Calculated properties

[binary-encounter-Bethe (BEB) theory on Hartree-Fock orbitals with an ωB97M-V threshold] gaseous SiMe3(OH), name: hydroxytrimethylsilane (remark: this method missed its lab check): peak total electron-impact ionization cross section = 13.3 Å²
[PBEsol ΔSCF on r²SCAN+rVV10 geometries] pristine Cu(111), Ge atom (bonded to 4 N) of intact adsorbed Ge(NMe2)4, areal coverage of 1.14 per square nanometer (remark: not checked against measurements; a 3p hole stands in for the 3d one; the hole is probably overscreened in this small cell): core-level Ge 3d5/2 binding-energy shift (relative to Ge bonded to 4 N in gaseous Ge(NMe2)4, after adding the adsorbate-free surface's work function) = 0.70 eV
[HSE06 on r²SCAN geometries] amorphous In-Ga-Zn-O (In:Ga:Zn = 1:4:1), O atom (bonded to 1 Ga and 3 Zn; 2.13 Å from the defect) at interstitial H (charge +1; as a hydroxyl; nearest metals Zn at 2.4 Å, Ga at 2.5 Å, Ga at 2.5 Å, In at 2.7 Å and In at 2.8 Å) (remark: such values missed their lab check; a learned potential made the glass; the sign means little, as η is near 1): quadrupole coupling C_Q of ¹⁷O = 2.67 MHz
[RPBE] Pd monomer on Ru(0001) (remark: the same calculation in r2SCAN+rVV10 missed its lab check on metal adatoms): adsorption energy from the free atom (negative if bound) = -3.072 eV
[r²SCAN+rVV10] α-cristobalite SiO2(101) surface with 4.9 single silanol groups per nm², band of the Ru-C stretch of C bonded to O and Ru (one mode per cell) at the reacting site after the step O-Ru(C5H5)(CO)2* + H2O → O-Ru(OH)(CO)2* + CpH (earlier: RuCpEt(CO)2 binds at O-H and loses Et as C2H6), computational cell 1.6 nm² in area (remark: the product may have lower forms): mean length of the stretching bonds = 1.794 Å, Cartesian force constant between the bond's two atoms (along the bond) = 20.5 eV/Å², share of the named motion in the band = 72 %
[HISS] β-silicon nitride, complex formed by a vacancy on the N sublattice and Ti replacing Si, 3-coordinate N site, mean N–Si bond length 1.74 Å, spin-only moments 0 μB (charge -1) and 1 μB (charge -2), charge -1 in a higher-lying local minimum (remark: such values missed their lab check): emission width at 0 K (electron capture at charge -1) = 0.55 eV, emission width at 0 K (hole capture at charge -2) = 0.55 eV
[optB86b-vdW] a bilayer of GaSe-type GaInS2 (S-In-Ga-S from the bottom) on HfSe2 in AbC AbbA stacking, sites lettered from the bottom, anions in capitals, strained to a common lattice (remark: not checked against measurements; sensitive to the choice of valence shells): interlayer spacing between the facing atomic planes = 2.991 Å
[optB88-vdW//rev-vdW-DF2] the reaction AlCl3* → AlCl2* + Cl* on Al-terminated Al3Ti(110) precovered with 8.6 Br per nm², 1.4 nm² cell (remark: the same calculation in rev-vdW-DF2 missed its lab check on clean surfaces' barriers; the surface itself rearranges; the layer has a lower arrangement that the search missed; the layer rearranges into a higher form than its reference, and a lower one may exist; may include a further rebuilding of the surface; only an estimate, as no saddle converged): activation barrier from the adsorbed reactant = 1.04 eV
[r²SCAN] titanium monocarbide (Fm-3m), Ca diffusion via vacancies, occupying the Ti lattice site, associated with a missing Ti atom (remark: this method missed its lab check; an upper bound; a lower path may be missing): activation energy of diffusion at a fixed vacancy concentration = 2.90 eV
[HSE] h-BN (P63/mmc), B on N's site next to Mg on B's site, at the measured lattice, charge +2, spin 1/2, about Cs symmetry, nucleus: B with 2 N at 1.42 to 1.48 Å, 2.9 Å from the atom with the most spin, mean of 2 alike (remark: in a test radical the isotropic part was over 25% off the all-electron value): principal ¹¹B hyperfine value (smallest in size) = -3.25 MHz, principal ¹¹B hyperfine value (middle in size) = -6.99 MHz, principal ¹¹B hyperfine value (largest in size) = 9.80 MHz, core-polarization part of the isotropic ¹¹B hyperfine coupling = -3.35 MHz
[harmonic transition-state theory on RPBE//rev-vdW-DF2] the reaction SiH2OC(CF3)(CHC(CF3)(O))* → SiHOC(CF3)(CHC(CF3)(O))* + H* on Ir(100) (remark: no saddle was found on the path): log10 of the forward rate constant in s⁻¹ (200 °C) = 13.0, log10 of the forward rate constant in s⁻¹ (300 °C) = 13.1, log10 of the forward rate constant in s⁻¹ (400 °C) = 13.1, log10 of the backward rate constant in s⁻¹ (300 °C, per site at unit coverages) = 1.4
[r²SCAN] amorphous Ga2O3 (a-Ga2O3), Ga atom (bonded to 4 O; 3.66 Å from the defect) at an O vacancy (charge +2; the missing O was bonded to 3 Ga; nearest metals Ga at 2.2 Å, Ga at 2.5 Å, Ga at 2.5 Å, Ga at 3.0 Å and Ga at 3.6 Å) (remark: not checked against measurements; a learned potential made the glass; without the cell's charged background, about 0.2 eV higher per unit of positive charge; with the core hole its sign may differ): initial-state Ga 1s binding-energy shift (relative to its element's mean in the defect-free film) = 0.27 eV, initial-state Ga 1s binding-energy shift (relative to the same atom without the defect) = -0.04 eV
[r²SCAN+rVV10//rev-vdW-DF2] reaction AlH3(N(CH3)3)* → AlH3* + N(CH3)3* on Al-terminated RuAl(100) precovered with 22.3 Ru per nm², slab area 1.07 × 10⁻¹⁴ cm² per cell (remark: the same calculation in rev-vdW-DF2 missed its lab check on clean surfaces' barriers; a bond is so stretched that an adsorbate may be little more than its pieces; the program warned about an electronic state; a pose with a barely broken bond is lower; an adsorbed state may be short-lived; it may split as it lands; the layer has a lower arrangement that the search missed; the layer is metastable): activation barrier from the adsorbed reactant = 1.75 eV
[rev-vdW-DF2] C2H5 + O → C2H4 + OH reaction with all species adsorbed on Rh(100) (remark: this method missed its lab check; a lower path, on which other bonds change too, may exist): activation barrier from the separately adsorbed reactants = 0.70 eV
[r²SCAN] Hf-doped wurtzite AlN with Hf on 6.25% of cation sites and charge-compensating vacancies on 2.08% of cation sites, (0001) thin film, 0% epitaxial strain, one Al44Hf3N48 SQS supercell, lowest unconstrained path found for ferroelectric switching of 48 f.u. (remark: not checked against measurements): switching barrier = 77.2 meV per formula unit
[HSE06 on r²SCAN geometries] amorphous Ga-Zn mixed oxide with a molar Ga-to-Zn ratio of 1:2, Ga atom (bonded to 4 O; 3.14 Å from the defect) at interstitial H (charge -1; as H on metal; nearest metals Ga at 1.6 Å, Zn at 1.7 Å, Zn at 2.8 Å, Ga at 3.1 Å and Zn at 3.4 Å) (remark: such values missed their lab check; a learned potential made the glass; usually not the lowest form at this charge; includes a lasting rearrangement of the glass): quadrupole coupling C_Q of ⁷¹Ga = 20.3 MHz
[TASK on r²SCAN geometries] F-43m GaSb host with germanium incorporated at 3.12% of the gallium lattice positions (5.5×10²⁰ cm⁻³), neutral dopants in a periodic supercell, lattice constants fixed at the undoped r2SCAN+rVV10 values, without SOC (remark: not checked against measurements): shift of the valence band edge on doping (aligned at the host's cores) = -0.032 eV, spectral weight kept by the valence band edge = 100 %, share of the valence band edge on Ge = 0.6 %, shift of the conduction band edge on doping (aligned at the host's cores) = -0.104 eV, spectral weight kept by the conduction band edge = 97 %, share of the conduction band edge on Ge = 5.5 %
[r²SCAN] amorphous In-Ga-Zn-O (In:Ga:Zn = 1:3:2), Ga atom (bonded to 4 O; to 5 O without the defect; 3.21 Å from the defect) at an O vacancy (charge +2; the missing O was bonded to 2 In, 1 Ga and 1 Zn; nearest metals Zn at 2.2 Å, In at 2.3 Å, In at 2.3 Å, Ga at 2.9 Å and Ga at 3.2 Å) (remark: such values missed their lab check; a learned potential made the glass): quadrupole coupling C_Q of ⁷¹Ga = 12.2 MHz, field-gradient asymmetry η = 0.39
[TASK on r²SCAN+rVV10 geometries] shorted FeCAP made of (001)-oriented Pca21 Hf0.5Zr0.5O2 and (111)-oriented, titanium-terminated TiN electrodes, 8 cation planes thick, ordered alloy, rock-salt TiN strained to fit the film, abrupt single-domain model, polarization counted from cubic fluorite, with Zr in place of all the outermost cations at its top interface, at the bottom electrode (remark: the same calculation in r2SCAN+rVV10 missed its lab check; electrons in the film probably pin an interface's barrier; includes any change in the interface's bonding): change in the electron barrier on polarization switching (pointing away from the electrode minus toward it) = 0.55 eV
[HSE06 (relaxed in HSE06)] oxygen interstitial (O_i) in amorphous In-Ga oxide with In:Ga = 1:1, site whose q = 0 relaxed structure is a peroxide, cation distances 1.90 Å (Ga), 2.18 Å (In) and 2.53 Å (In) for one O, 2.13 and 2.43 Å (both In) for the other, n-type limit with EF at the CBM, ½O2 reservoir (remark: a learned potential made the glass; not checked against measurements, and a related check on crystals missed; one site in one model): formation energy (charge -2) = -1.20 eV
[r²SCAN] amorphous In-Zn mixed oxide with a molar In-to-Zn ratio of 2:1, In atom (bonded to 6 O; to 5 O without the defect; 3.88 Å from the defect) at an O vacancy holding two H (charge 0; as two H on metals; the missing O was bonded to 3 In and 1 Zn; nearest metals In at 2.0 Å, In at 2.1 Å, In at 2.4 Å, Zn at 2.7 Å and In at 3.3 Å) (remark: not checked against measurements; a learned potential made the glass; with the core hole its sign may differ): initial-state In 1s binding-energy shift (relative to its element's mean in the defect-free film) = -0.21 eV, initial-state In 1s binding-energy shift (relative to the same atom without the defect) = 0.04 eV
[r²SCAN+rVV10] Au/Zn(0001) (single adatom, B step, triangular microfacet) (remark: the adatom is metastable, as it's lower once it enters or rearranges the surface): distance to the nearest Zn atom (at the step's foot) = 2.52 Å, Bader charge (at the step's foot) = -0.61 e, magnitude of its Hirshfeld spin moment (at the step's foot) = 0.00 μB
[r²SCAN+rVV10] bare Ge(100), with buckled dimers (p(2×2)), Al atom (bonded to 3 C, and to Ge of the surface) of intact adsorbed AlEt3, coverage 0.78 per nm² (remark: at best metastable, as a reacted form is lower): shortest bond length Al-C = 1.98 Å, longest bond length Al-C = 2.02 Å, bond length Al-Ge (to the surface) = 2.62 Å, height above the adsorbate-free surface's top heavy atom = 2.2 Å
[PBEsol on rescaled r²SCAN geometries] trinickel silicide (Pm-3m), He interstitial defect, ground-state configuration, 3 Ni and 1 Si around He, gaseous He as reservoir (remark: not checked against measurements): solution energy (without zero-point energy) = 4.98 eV, solution energy (with zero-point energy from r2SCAN) = 5.09 eV
[rev-vdW-DF2] HfCp(NH)Cl adsorbed on Hf/N-terminated HfN(100) (remark: this method missed its lab check): formation energy (against Hf(s), CH4(g), HCl(g), NH3(g) and H2(g)) = 0.24 eV
[binary-encounter-Bethe (BEB) theory on G0W0 levels//ωB97X-D3(BJ)] gaseous NbF4(NEtMe), name: (ethylmethylamido)tetrafluoroniobium (remark: not checked against measurements): electron-impact ionization rate coefficient (Maxwellian electrons, kT = 2 eV) = 1.6e-16 m³/s, electron-impact ionization rate coefficient (Maxwellian electrons, kT = 3 eV) = 1.8e-15 m³/s, electron-impact ionization rate coefficient (Maxwellian electrons, kT = 5 eV) = 1.5e-14 m³/s, electron-impact ionization rate coefficient (Maxwellian electrons, kT = 10 eV) = 1e-13 m³/s
[r²SCAN molecular dynamics] rearranged form of amorphous Al2O3 with F, one impact of a neutral 35 eV Ar atom, incident along the normal, aimed at a point 0.1 Å from the highest atom, which is F, on a line that passes 0.07 Å from F 1.3 Å above the top and 0.98 Å from Al at the top, slab at 0 K, depths below the host's highest atom, negative above it (remark: one trajectory, not a mean; a learned potential made the glass): depth of the projectile (at 51.5 fs) = -1.30 Å, depth of the projectile (at 75.9 fs) = -0.69 Å, depth of the projectile (at 149.3 fs) = -0.12 Å, depth of the projectile (at 175.1 fs) = -0.72 Å, depth of the projectile (at 199.8 fs) = -1.33 Å, depth of the projectile (at 251.7 fs) = -2.60 Å
[HSE] cadmium telluride, Cu replacing Cd, most stable configuration of each charge state (remark: not checked against measurements): transition level above valence band (0/-1) = 0.22 eV, pressure coefficient of the transition level's height above the valence band (0/-1) = -9 meV/GPa, pressure coefficient of the transition level's depth below the conduction band (0/-1) = 95 meV/GPa; vs expt.: CdTe (F-43m): defect level above the valence band 0.15 eV (for Cu, acceptor, photoluminescence)
[RPBE on r²SCAN geometries] titanium diboride (P6/mmm), Nb replacing Ti (remark: not checked against measurements; may not be converged with the cell's size): solution energy (against bulk Nb and bulk Ti) = 0.70 eV
[RPBE//r²SCAN+rVV10] NiCl2(10-14), ligand transfer Cl* + Sn(acac)2 → acac* + SnCl(acac), which hands acac to a top Ni atom (originally bonded to 5 Cl), periodic surface cell, 1.44 nm² in area (remark: r2SCAN+rVV10 missed its lab check on barriers; a higher saddle may lie on the way; a lower path may exist; crowded by its periodic images; no saddle was found; the barrier may be largely the molecule's release from another site): overall barrier (largest rise from any state to a later one, desorption included) = 0.40 eV
[rev-vdW-DF2] clean monoclinic HfO2(001), ordered monolayer of the phosphonic acid C7H9O3P (R-PO(OH)2 → RPO3H* + H*, R = benzyl, H* on a surface anion), 3.79 × 10¹⁴ molecules/cm², 2 per cell (remark: this kind of calculation missed its lab check; such changes were mostly too negative; the surface may rebuild to a lower form; includes a rearrangement of the surface): change in work function on coating (the step in the vacuum level, with no band bending) = -1.51 eV
[rev-vdW-DF2//r²SCAN+rVV10] clean W(110) surface after uptake of 14.2 Br atoms/nm², removal of one surface atom as WBr5(g), periodic surface cell, 0.85 nm² in area (remark: not checked against measurements; a rebuilt layer, which a real surface needn't reach; an upper bound): removal energy (at the easiest site found, with any ligands taken from the surface) = -0.02 eV